{"compound": "Rb2NaRhBr6", "space_group": "P-3m1", "system": "(11-20) surface, 11.0 Å film", "method": "vdW-DF-cx", "ionisation energy [eV]": 5.37}
{"compound": "Y2AuP2O", "space_group": "C2/m", "system": "(110) surface, 7.7 Å film", "method": "HSE", "calculated smallest direct gap [eV]": 0.978}
{"compound": "Zr2RuGe2", "space_group": "P4/mbm", "system": "neutral v_Ge defect, supercell size: 30 atoms, reference: pure elements", "method": "PET-MAD-S 1.6 (machine-learned potential)", "formation energy [eV]": 2.90}
{"compound": "(001)-oriented indium phosphide surface", "space_group": "P42/mnm", "system": "6.2 Å slab", "method": "PET-MAD-S 1.6 (machine-learned potential)", "surface formation energy [J/m^2]": 0.76, "observed": "InP (F-43m): surface energy 0.86 J/m² ((110) face, fracture surface energy)"}